Computed values

[r2SCAN] Ba5Ca2 (C2/c, monoclinic): shortest Ca–Ca distance = 4.10 Å, shortest Ba–Ba distance = 4.25 Å, dNN(Ba–Ca) = 4.25 Å
[r2SCAN+rVV10] SrPbCdCl6 (P4_2nm, tetragonal): dNN(Cd–Cl) = 2.63 Å, dNN(Pb–Cl) = 2.86 Å, dNN(Sr–Cl) = 2.86 Å
[r2SCAN] SrAgGa3 (I-4m2, tetragonal): shortest Ga–Ga distance = 2.54 Å, dNN(Ag–Ga) = 2.64 Å, dNN(Sr–Ga) = 3.36 Å
[r2SCAN+U] CsTl2CeBr6 (P2_1/c, monoclinic): dNN(Ce–Br) = 2.91 Å, dNN(Tl–Br) = 3.26 Å, dNN(Cs–Br) = 3.49 Å
[r2SCAN+rVV10] Rb4AgI2Br (P2/m, monoclinic): dNN(Rb–Br) = 3.48 Å, dNN(Rb–Ag) = 3.54 Å, dNN(Rb–I) = 3.60 Å
[r2SCAN] NbPt2 (Immm): shortest Pt–Pt distance = 2.80 Å, dNN(Nb–Pt) = 2.81 Å
[r2SCAN] Nb3RhC (Cmcm, orthorhombic): dNN(Nb–C) = 2.16 Å, dNN(Nb–Rh) = 2.69 Å
[r2SCAN+rVV10] Cs2PdAs2 (Cmcm, orthorhombic): shortest As–As distance = 2.40 Å, dNN(Pd–As) = 2.51 Å, dNN(Cs–Pd) = 3.49 Å, dNN(Cs–As) = 3.65 Å
[r2SCAN] Sr6PtAu3 (P2_1/c, monoclinic): dNN(Sr–Pt) = 2.94 Å, dNN(Sr–Au) = 3.06 Å
[r2SCAN] LiMg2ReH6 (R-3m): dNN(Re–H) = 1.74 Å, dNN(Li–H) = 1.90 Å, dNN(Mg–H) = 2.18 Å
[r2SCAN+rVV10] Sn4SbTe3 (I4/mmm): dNN(Sn–Sb) = 3.06 Å, dNN(Sn–Te) = 3.12 Å
[r2SCAN] Sr2NiPtZn6 (Fm-3m, cubic): dNN(Ni–Zn) = 2.28 Å, dNN(Pt–Zn) = 2.44 Å, dNN(Sr–Zn) = 3.34 Å
[r2SCAN] LuZn12 (I4/mmm, tetragonal): shortest Zn–Zn distance = 2.54 Å, dNN(Lu–Zn) = 3.07 Å
[r2SCAN] Sc4AuGeC (Cmcm, orthorhombic): dNN(Sc–C) = 2.22 Å, dNN(Sc–Au) = 2.67 Å, dNN(Sc–Ge) = 2.76 Å
[r2SCAN] CrNi5P (P4/mmm, tetragonal): dNN(Ni–P) = 2.21 Å, dNN(Cr–Ni) = 2.52 Å
[r2SCAN] Ir5BeGa4 (P4/mmm, tetragonal): dNN(Ir–Be) = 2.51 Å, dNN(Ir–Ga) = 2.56 Å
[r2SCAN] LaFeIrGe2 (I-4m2, tetragonal): dNN(Fe–Ge) = 2.47 Å, dNN(Ir–Ge) = 2.47 Å, dNN(La–Ge) = 3.25 Å
[r2SCAN] Y2Fe2Ni15 (R-3m, rhombohedral): shortest Fe–Fe distance = 2.28 Å, shortest Ni–Ni distance = 2.36 Å, dNN(Y–Ni) = 2.91 Å
[r2SCAN] LaIrSi (P4/nmm, tetragonal): dNN(Ir–Si) = 2.43 Å, dNN(La–Si) = 3.11 Å
[r2SCAN] CuV(PO4)2 (P2_1/m, monoclinic): dNN(P–O) = 1.50 Å, dNN(Cu–O) = 1.87 Å, dNN(V–O) = 1.89 Å
[r2SCAN] RhAsP (P2_1/c, monoclinic): dNN(As–P) = 2.34 Å, dNN(Rh–P) = 2.40 Å
[r2SCAN] Fe4Zn3 (I4/mmm, tetragonal): shortest Fe–Fe distance = 2.43 Å, dNN(Fe–Zn) = 2.59 Å
[r2SCAN] Y2CuGa3 (Fmmm, orthorhombic): dNN(Cu–Ga) = 2.43 Å, dNN(Y–Ga) = 3.07 Å
[r2SCAN] Y4PtSe3 (I4/mmm, tetragonal): dNN(Y–Pt) = 2.78 Å, dNN(Y–Se) = 2.89 Å
[r2SCAN] LaAg (Pnma): shortest Ag–Ag distance = 2.99 Å, dNN(La–Ag) = 3.18 Å
[r2SCAN+rVV10] SrCuBi2 (I4/mmm): dNN(Cu–Bi) = 2.71 Å, shortest Bi–Bi distance = 3.24 Å, dNN(Sr–Cu) = 3.41 Å
[r2SCAN+U] ThPaV2O8 (I-4, tetragonal): dNN(V–O) = 1.81 Å, dNN(Pa–O) = 2.21 Å, dNN(Th–O) = 2.36 Å
[r2SCAN] YZrP (I4/mmm, tetragonal): shortest Zr–Zr distance = 2.84 Å, dNN(Zr–P) = 2.85 Å, dNN(Y–P) = 2.94 Å
[r2SCAN] BaHgZnF6 (P312, trigonal): dNN(Zn–F) = 2.04 Å, dNN(Hg–F) = 2.30 Å, dNN(Ba–F) = 2.62 Å
[r2SCAN+U] K3UF7 (I4_1/a, tetragonal): dNN(U–F) = 2.17 Å, dNN(K–F) = 2.59 Å
[r2SCAN] MnCo2 (Cmcm, orthorhombic): shortest Co–Co distance = 2.38 Å, dNN(Mn–Co) = 2.47 Å
[r2SCAN] Tl3Cu2F7 (I4/mmm, tetragonal): dNN(Cu–F) = 1.88 Å, dNN(Tl–F) = 2.83 Å